With rev-vdW-DF2//r2SCAN+rVV10, we obtain for a neutral S atom on Si's site in Si(001) surface with a 2×1 surface unit cell and Br termination (2.36 nm² cell) (remark: r2SCAN+rVV10 missed its lab check; the dopant has lost some of that site's bonds) a layer-9-to-layer-2 segregation energy, negative values favour segregation of -0.18 eV.
Calculations on a neutral Si atom on C's site in clean diamond(001)-2×1 (1.01 nm² cell) with rev-vdW-DF2//r2SCAN+rVV10 (remark: r2SCAN+rVV10 missed its lab check; its electronic state is in doubt) yield a layer-9-to-layer-2 segregation energy, negative values favour segregation of -2.43 eV, a ΔE_seg (L9 → L3, trough site between dimer rows), <0 favourable of -2.03 eV, an E_seg, 9th → 4th layer, between dimer rows (negative if favorable) of -1.44 eV and a segregation energy to the 6th atomic layer from the 9th (negative = energetically favored) of -0.07 eV.